Simulation summary

Ba(OH)Cl (P63mc); r2SCAN; clamped-ion dielectric permittivity ε(∞) 2.68